DFT results

Calculations on CaGeCl4 (C2) with r2SCAN+rVV10 yield an in-plane electron mass of 0.62 mₑ, a DOS effective mass md* of the conduction band of 1.2 mₑ, an effective density of states in the conduction band at room temperature of 3.2e+19 cm⁻³, a spacing of the two lowest CBs of 0.80 eV, an effective hole mass of 1.6 mₑ and a hole eff. mass (in-plane) of 1.2 mₑ.